According to TASK, an interface-adjacent O vacancy for o-HfO2(100) on a-SiO2 (0.6 Å into the amorphous SiO2 from interface 1, at a site bonded to 1 Hf + 1 Si) (remark: one site in one model; a metastable level in HSE06; the carrier is trapped on other atoms nearby; not converged with the cell's size; the same calculation in HSE06 missed its lab check) has a thermodynamic transition level (-1/-2) with respect to the valence band maximum of orthorhombic HfO2 of 5.31 eV.